First-principles data

## MoVTe₄ [No. 187], uniaxial strain ∥ [11̄00]: -3%
optB88-vdW results
magnetic moment: 0.16 μB per atom